Within r2SCAN, monoclinic PdHf24Ti7O64 (space group Cm) is found to have an E_form of -3.6 eV/atom.
orthorhombic W7Mo4Tc2Pb (space group Cmcm) was studied in r2SCAN+rVV10, where its E_form equals 0.0 eV/atom.
Within r2SCANh, trigonal Y6Ge2RuS14 (space group P3) is found to have an E_form of -1.8 eV/atom.
Within r2SCAN, triclinic ordered BeGa1.25Al0.75O4 (space group P-1) is found to have an E_form of -2.7 eV/atom.
monoclinic Ac2SiO5 (space group P2_1/c) was studied in PBE0, where its E_form equals -3.5 eV/atom.
TaWSe4 (space group P3m1) was studied in r2SCAN+D4, where its E_form equals -0.7 eV/atom.
Within r2SCAN+rVV10, defect chalcopyrite HgIn2Te4 (space group I-4) is found to have an E_form of -0.4 eV/atom.
Within HSE06, tetragonal LiCu2AsS4 (space group I-4) is found to have an E_form of -0.5 eV/atom.
Within r2SCAN, orthorhombic Ba2TcO5 (space group Pnma) is found to have an E_form of -2.5 eV/atom.
Within r2SCAN, monoclinic Ni3RhPt2 (space group P2/m) is found to have an E_form of -0.1 eV/atom.
orthorhombic W16Mo15Os (space group Immm) was studied in r2SCAN, where its E_form equals 0.0 eV/atom.
orthorhombic LaSbS3 (space group Pna2_1) was studied in r2SCAN, where its E_form equals -1.4 eV/atom.